Computed values

| Compound | Space group | System | Method | Remark | Result |
|---|---|---|---|---|---|
| Li2MgSiTe4 | Pmn21, orthorhombic | - | derived from HSE06, and from the study of doping limits (r²SCAN, against HSE06's band edges) | - | energy difference between the n-type and p-type doping limits 0.70 eV |
| TmPt9Bi2 | P-3m1, trigonal | - | r2SCAN | 4f levels left out | calculated E_gap 0.0 eV |
| Ti13Mo4Pt15N6 | Pm-3m, cubic | - | r2SCAN | - | V/N 14 A^3/atom |
| TiMoN4H2 | Pm, monoclinic | - | HSE06 | - | calculated E_gap 1.9 eV |
| Ra2S | P-3m1, trigonal | (01-12) face | r²SCAN+D4 | - | surface energy per unit area 0.3 J/m2 |
| NaMg2AlTe4 | Pc | - | the study of doping limits (r²SCAN+rVV10, against HSE06's band edges) | - | p-type doping limit above the VBM 1.06 eV; n-type doping limit below the CBM 0.78 eV; lesser of the p-type doping limit above EV and the n-type doping limit below EC 0.78 eV |
| CaLa2Cu6 | P6/mmm | - | r2SCAN | - | shear modulus of elasticity 16 GPa; E-modulus 46 GPa |
| BaSr3Be4F16 | P1, triclinic | (001) face | r2SCAN | - | surface energy per unit area 0.4 J/m2 |